Calculated properties

Q: What does PBE+D3(BJ) give for MoTaSSe3 (P3m1) (remark: doubtful)?
A: The density of states within about 0.4 eV of the Fermi level is 0.380 states/eV per atom.

Q: What does DFT-PBEsol give for substitutional Cd on the Al site (Cd_Al) in AlLiSi (P4/nmm) (25% Cd substitution)?
A: The density of states within about 0.4 eV of the Fermi level is 0.211 states/eV per atom.

Q: What does PBE+D3 give for Al2NP (R-3m)?
A: The density of states within about 0.4 eV of the Fermi level is 0.191 states/eV per atom.

Task: estimate the DFT-PBE result for substitutional Au on the Cu site (Au_Cu) (site 4 of 4) in Cu9NiPt2 (P4/mmm) (11.1% Au substitution) (remark: doubtful).
Answer: density of states within about 0.4 eV of the Fermi level 0.475 states/eV per atom

Task: estimate the DFT-PBE result for Ta substituting for W in WAl12 (Im-3) (1 in 4).
Answer: density of states within about 0.4 eV of the Fermi level 0.372 states/eV per atom

Q: What does WC give for a neutral Zr vacancy (V_Zr) (site 2 of 2) in WZr4C5 (R-3m) (supercell of 30 atoms)?
A: The density of states within about 0.4 eV of the Fermi level is 0.395 states/eV per atom.

Task: estimate the rVV10 result for substitutional N on the S site (N_S) (site 4 of 6) in MoWTaS6 (P3m1) (sublattice concentration 1/24).
Answer: density of states within about 0.4 eV of the Fermi level 0.283 states/eV per atom

Task: estimate the DFT-r2SCAN result for substitutional Sr on the Ca site (Sr_Ca) in Pb2SnCa (P4/mmm) (25% Sr substitution).
Answer: density of states within about 0.4 eV of the Fermi level 0.399 states/eV per atom

Task: estimate the SCAN result for substitutional Pb on the Ta site (Pb_Ta) (site 2 of 2) in Nb2Ta3 (C2/m) (sublattice concentration 1/15).
Answer: density of states within about 0.4 eV of the Fermi level 1.038 states/eV per atom

Task: estimate the DFT-PBE result for the neutral C interstitial (C_i) in NiCoFe (I4mm) (supercell of 27 atoms).
Answer: density of states within about 0.4 eV of the Fermi level 1.064 states/eV per atom, spin polarisation near the Fermi level -56.09 %, net spin moment of the cell 41.19 μB and largest spin moment on one atom 2.651 μB

Q: What does RPBE give for substitutional Al on the Ni site (Al_Ni) in Ni2LuB2C (I4/mmm) (25% Al substitution)?
A: The density of states within about 0.4 eV of the Fermi level is 0.354 states/eV per atom.

Q: What does rev-vdW-DF2 give for In substituting for Si (next to 5 Ge, 1 Mo and 4 W) in MoW3Ge4Si4 (I4mm) (25% In)?
A: The density of states within about 0.4 eV of the Fermi level is 0.284 states/eV per atom.

Task: estimate the DFT-PBEsol result for a neutral Ti-on-Nb antisite in TiNbCo4 (F-43m) (24-atom cell).
Answer: density of states within about 0.4 eV of the Fermi level 1.441 states/eV per atom, spin polarisation near the Fermi level -6.14 % and largest spin moment on one atom 0.234 μB

Task: estimate the DFT (LDA) result for TiRbPBr2 (P-6m2).
Answer: density of states within about 0.4 eV of the Fermi level 0.317 states/eV per atom

Task: estimate the DFT-PBE result for O substituting for N in Ti2NBr (P-6m2) (under -1% of biaxial strain in the (0001) plane (on the ordered crystal's own axes), 1 in 9).
Answer: density of states within about 0.4 eV of the Fermi level 0.593 states/eV per atom

Q: What does rVV10 give for W3Mo2Si10 (C2/m)?
A: The density of states within about 0.4 eV of the Fermi level is 0.126 states/eV per atom.

Q: What does optB88-vdW give for substitutional vanadium on the Nb site (next to 4 S and 2 Se) in WNbSSe3 (Pmm2) (sublattice concentration 1/4) (remark: doubtful: the cells may differ in a second way, such as a distortion that only some of them made, so their differences needn't come from the stated change)?
A: The density of states within about 0.4 eV of the Fermi level is 0.417 states/eV per atom.

Task: estimate the DFT-r2SCAN result for a neutral Ti vacancy (V_Ti) in TaTiC2 (R-3m) (supercell of 28 atoms).
Answer: density of states within about 0.4 eV of the Fermi level 0.210 states/eV per atom

Task: estimate the vdW-DF-cx result for MoTiN2 (P-6m2).
Answer: density of states within about 0.4 eV of the Fermi level 0.330 states/eV per atom

Q: What does DFT-PBE give for a neutral N vacancy (V_N) in Hf2CN (P4/mmm) (supercell of 32 atoms)?
A: The density of states within about 0.4 eV of the Fermi level is 0.228 states/eV per atom.

Task: estimate the DFT (LDA) result for a neutral Si-on-Co antisite (Si_Co) in NiCo3Si8 (Pm-3m) (supercell of 24 atoms).
Answer: density of states within about 0.4 eV of the Fermi level 0.250 states/eV per atom

Q: What does DFT-PBE give for substitutional Ga on the Si site (Ga_Si) (next to 2 As and 2 P) in Be2Si2As3P (Pm) (sublattice concentration 1/8)?
A: The density of states within about 0.4 eV of the Fermi level is 0.110 states/eV per atom.

Q: What does AM05 give for a neutral Ti vacancy (V_Ti) in C54 TiSi2 (supercell of 36 atoms)?
A: The density of states within about 0.4 eV of the Fermi level is 0.409 states/eV per atom.

Q: What does DFT-PBE give for As substituting for N (site 2 of 4) in Hf3Nb5N8 (Pmm2) (1 in 16)?
A: The density of states within about 0.4 eV of the Fermi level is 0.317 states/eV per atom.

Task: estimate the AM05 result for substitutional Au on the Co site (Au_Co) in AgCo2 (P-3m1) (5.56% Au substitution).
Answer: density of states within about 0.4 eV of the Fermi level 0.922 states/eV per atom, spin polarisation near the Fermi level -64.02 %, net spin moment of the cell 29.07 μB and largest spin moment on one atom 1.745 μB

Task: estimate the DFT (LDA) result for a neutral Cu-on-Si antisite (Cu_Si) (10-fold site) in CuCoSi4 (R-3m) (supercell of 24 atoms).
Answer: density of states within about 0.4 eV of the Fermi level 0.343 states/eV per atom

Q: What does DFT (LDA) give for CuScSi (P-62m)?
A: The density of states within about 0.4 eV of the Fermi level is 0.252 states/eV per atom.

Q: What does DFT-PBEsol give for a neutral Zr vacancy (V_Zr) in ZrHfC2 (R-3m) (supercell of 28 atoms)?
A: The density of states within about 0.4 eV of the Fermi level is 0.295 states/eV per atom.

Q: What does PBE+D3(BJ) give for Bi substituting for S (next to 3 Nb) in HfNbS4 (P-3m1) (6.25% Bi)?
A: The density of states within about 0.4 eV of the Fermi level is 0.353 states/eV per atom.

Q: What does TPSS give for rock salt HfC?
A: The density of states within about 0.4 eV of the Fermi level is 0.140 states/eV per atom.

Task: estimate the DFT-PBEsol result for substitutional Ge on the P site (Ge_P) (site 1 of 4) in Sn3PtP2 (P1) (8.33% Ge substitution).
Answer: density of states within about 0.4 eV of the Fermi level 0.222 states/eV per atom

Q: What does DFT-PBEsol give for Cl substituting for Se (next to 4 Mg and 2 Zn) in MgZnSe2 (P4/mmm) (1 in 16)?
A: The density of states within about 0.4 eV of the Fermi level is 0.054 states/eV per atom.